DFT results

| crystal | space group | case | functional | fraction of antisite defects at 1000 K (ML potential cluster expansion) [%] | ordering energy ΔE_ord (CE trained on ML potential energies) [meV per atom] |
|---|---|---|---|---|---|
| CaMg₂Mn₂C₅N₁₀ | No. 12 | pair: Mg Mn | PET-OMATPES, in a cluster expansion on structures that the potential relaxed and DFT didn't | 49.8 | 0.0 |
| Al₃SbP₂ | No. 115 | pair: P Sb | PET-MAD, in a cluster expansion on structures that the potential relaxed and DFT didn't | 66.7 | -5 |